Within optB88-vdW, indium bismuthide (InBi) (F-43m) (-1.6% biaxial strain in the (110) plane) (remark: doubtful) is found to have a density of states within about 0.2 eV of the Fermi level of 0.119 states/eV per atom. NiAs-type platinum monobismuthide was studied in r2SCAN, where its density of states within about 0.2 eV of the Fermi level equals 0.437 states/eV per atom and its mean Fermi velocity equals 9.376 10⁵ m/s. Within PBEsol, rock-salt ZrC (Fm-3m) (+2.4% biaxial strain in the (110) plane) is found to have a density of states within about 0.2 eV of the Fermi level of 0.155 states/eV per atom, a mean Fermi velocity of 5.386 10⁵ m/s, an energy relative to the unstrained cell of 22.32 meV/atom and a mean in-plane stress, positive in tension of 11.36 GPa. Within PBEsol, Co3Ni3GeSi2 (Pm) (on the lattice of Pd3Ni3GeSi2) is found to have a density of states within about 0.2 eV of the Fermi level of 1.010 states/eV per atom, a spin polarisation near the Fermi level of -60.41 % and a largest spin moment on one atom of 1.072 μB. ZnSc2PbO6 (P-6m2) was studied in r2SCAN (remark: doubtful), where its density of states within about 0.2 eV of the Fermi level equals 0.088 states/eV per atom. epsilon-titanium hydride was studied in WC, where its density of states within about 0.2 eV of the Fermi level equals 0.381 states/eV per atom. Within PBEsol, GeSn4C (Cm) is found to have a density of states within about 0.2 eV of the Fermi level of 0.147 states/eV per atom. Within revPBE, LiCuBi2S6 (R3) (+2.4% biaxial strain in the (0001) plane, other dimensions held) is found to have a density of states within about 0.2 eV of the Fermi level of 0.707 states/eV per atom. Ni2In3 (P-3m1) was studied in WC, where its density of states within about 0.2 eV of the Fermi level equals 0.340 states/eV per atom. Within optB88-vdW, HfTe2 (P-3m1) is found to have a density of states within about 0.2 eV of the Fermi level of 0.192 states/eV per atom and a mean Fermi velocity of 3.779 10⁵ m/s. HfTaN2 (P-3m1) was studied in PBEsol, where its density of states within about 0.2 eV of the Fermi level equals 0.414 states/eV per atom and its mean Fermi velocity equals 4.846 10⁵ m/s. Within PBEsol, Na2Ti2Sb2O (I4/mmm) (-1.2% biaxial strain in the (001) plane) is found to have a density of states within about 0.2 eV of the Fermi level of 0.555 states/eV per atom and a largest spin moment on one atom of 0.000 μB. Pt2SSeTe2 (Pm) (+2% biaxial strain in the (001) plane, other dimensions held) was studied in rev-vdW-DF2, where its density of states within about 0.2 eV of the Fermi level equals 0.320 states/eV per atom, its energy relative to the unstrained cell equals 7.182 meV/atom and its mean in-plane stress, positive in tension equals 2.761 GPa. RuFeCSe (Pmn21) (on the lattice of RuFeCS) was studied in PBEsol, where its density of states within about 0.2 eV of the Fermi level equals 0.648 states/eV per atom, its spin polarisation near the Fermi level equals -11.51 % and its largest spin moment on one atom equals 0.593 μB. Within r2SCAN, CoNiSi2 (Pmn21) (-1.5% biaxial strain in the (100) plane) is found to have a density of states within about 0.2 eV of the Fermi level of 0.273 states/eV per atom. Within PBEsol, Ni3Au3Sn2 (P-6m2) is found to have a density of states within about 0.2 eV of the Fermi level of 0.587 states/eV per atom. ZrSnSe4 (P2/m) (on the lattice of ZrSnS4) was studied in LDA, where its density of states within about 0.2 eV of the Fermi level equals 0.223 states/eV per atom. Al2O2Se (I4/mmm) was studied in PBE, where its density of states within about 0.2 eV of the Fermi level equals 0.142 states/eV per atom. Within PBE+D3(BJ), In3NPAs (P3m1) (-0.75% uniaxial strain along [0001]) is found to have a density of states within about 0.2 eV of the Fermi level of 0.119 states/eV per atom, an energy relative to the unstrained cell of 0.428 meV/atom and a uniaxial stress, positive in tension of -0.827 GPa. AgAu2 (Immm) (-4.5% biaxial strain in the (001) plane) was studied in revPBE, where its density of states within about 0.2 eV of the Fermi level equals 0.287 states/eV per atom. Within SCAN, ordered W0.5Mo0.5C (R-3m) (on the lattice of TaMoC2) is found to have a density of states within about 0.2 eV of the Fermi level of 0.572 states/eV per atom and a mean Fermi velocity of 6.272 10⁵ m/s. Within PBEsol, HfTa3Si4 (Pmm2) is found to have a density of states within about 0.2 eV of the Fermi level of 0.445 states/eV per atom. Sn2PbSi (P3m1) (at 4.5 GPa) was studied in PBE, where its density of states within about 0.2 eV of the Fermi level equals 0.234 states/eV per atom and its mean Fermi velocity equals 4.775 10⁵ m/s. Within PBE, Pb3GeSn2 (Imm2) (+3% biaxial strain in the (010) plane) is found to have a density of states within about 0.2 eV of the Fermi level of 0.233 states/eV per atom, an energy relative to the unstrained cell of 12.80 meV/atom and a mean in-plane stress, positive in tension of 1.670 GPa.